Au4HfMn (P4/mmm), Hf-site Zr, 1/4 substitution
functional: r2SCAN meta-GGA
DOS near E_F (about ±0.4 eV): 0.379 states/eV per atom
electron spin polarization in an energy window around E_F: 13.86 %
net spin magnetic moment per cell: 16.89 Bohr magnetons
largest on-site spin moment: 4.334 Bohr magnetons

SrPd4Bi2 (I4/mcm)
functional: HSE06 hybrid DFT
DOS near E_F (about ±0.4 eV): 0.425 states/eV per atom

AlCa2MnO5 (Cm)
functional: vdW-DF-cx
DOS near E_F (about ±0.4 eV): 0.087 states/eV per atom
electron spin polarization in an energy window around E_F: 81.61 %
largest on-site spin moment: 3.491 Bohr magnetons

AlAsIn3N3 (P3m1)
functional: r2SCAN-L
DOS near E_F (about ±0.4 eV): 0.068 states/eV per atom

La4PtS2Se (P2/m), S-site Br (site 1 of 2), 1/8 substitution
functional: vdW-DF-C09
DOS near E_F (about ±0.4 eV): 0.664 states/eV per atom

HfPd3 (Pm-3m)
functional: HSE06 hybrid DFT
remark: doubtful
DOS near E_F (about ±0.4 eV): 0.262 states/eV per atom

AlC2GeTi4 (P-6m2), neutral Al-on-Ti antisite defect (site 1 of 2), 32-atom simulation cell
functional: r2SCAN meta-GGA
DOS near E_F (about ±0.4 eV): 0.365 states/eV per atom

CoMg4 (C2/c), Co-site Mn, 1/6 substitution
functional: DFT-LDA
DOS near E_F (about ±0.4 eV): 0.638 states/eV per atom
electron spin polarization in an energy window around E_F: -32.95 %
net spin magnetic moment per cell: 7.066 Bohr magnetons
largest on-site spin moment: 3.020 Bohr magnetons

MoS6Te2W2Zr (Imm2)
functional: SCAN+rVV10
DOS near E_F (about ±0.4 eV): 0.398 states/eV per atom

RhSn2 (Fm-3m), Sn-site Sb, 1/16 substitution
functional: OFR2
DOS near E_F (about ±0.4 eV): 0.372 states/eV per atom

Cr3Fe3GeAs2 (P31m), Au substituting for Fe, 1 in 9
functional: HSE06 hybrid DFT
remark: doubtful: it relaxed to a cell whose proportions differ from the given one's by over 8%
DOS near E_F (about ±0.4 eV): 0.208 states/eV per atom
electron spin polarization in an energy window around E_F: 45.46 %
net spin magnetic moment per cell: 53 Bohr magnetons
largest on-site spin moment: 3.683 Bohr magnetons

La2Ir4CuAs3 (P-4m2)
functional: HSE06 hybrid DFT
DOS near E_F (about ±0.4 eV): 0.259 states/eV per atom